DFT-r2SCAN gives the (100) facet of SnSi3 [Pmn21] (d_slab = 6.0 Å, hydrogen termination) an electron affinity of 3.3 eV.
HSE06@PBE gives the (010) facet of ottemannite Sn2S3 (film 7.6 angstroms in thickness) a calculated band gap of 2.5 eV. Measurements on bulk Sn2S3 (Pnma) find a band gap of 1.1 eV.
DFT-PBEsol predicts that V_As[0] in a sheet of As2Se3 (cell size N_atoms = 30) has a net spin moment of the cell of 1 μB and a largest spin moment on one atom of 0.217 μB.
DFT-r2SCAN predicts that Sb_Pb in CdPbTe2 [R-3m] (1/7 substitution) (remark: doubtful: it includes the strain energy of another functional's geometry) has a substitution energy of 1.2 eV.
DFT-PBE gives the (11-20) facet of WHfN2 [P-6m2] (film 7.4 angstroms in thickness) a surface energy of 1.7 J/m².
PET-OMat-S (machine-learned potential) predicts that Al3InCu2 [Fmm2] has a bulk modulus of 83 GPa.
DFT (LDA) predicts that Zn_Ni in fcc Ni (6.25% Zn-doped) has a lattice constant a of 3.438 Å, a mean distance from the doped site to its 12 nearest neighbours of 2.450 Å and a change in volume per atom of 1.139 %.
DFT-PBE gives the (001) facet of Au4Pd [C2/m] (film 18.0 angstroms in thickness) (remark: doubtful: it includes the strain energy of another functional's geometry) a surface energy of 0.9 J/m².
WC gives the (11-20) surface of Al2AsSb [R3m] (4.2 Å film) an electron affinity of 3.7 eV.
revPBE predicts that Cs2SnI6 [Fm-3m] has a formation energy of -1.0 eV per atom.
DFT-r2SCAN predicts that parkerite-type Bi2Pd3Se2 (remark: doubtful: it includes the strain energy of another functional's geometry) has a formation energy of -0.4 eV per atom.
DFT-PBEsol predicts that W_Ti in Al6MoTi [P4/mmm] (-1.2% biaxial strain in the (001) plane, 1/4 doping) has a density of states within about 0.4 eV of the Fermi level of 0.344 states/eV per atom.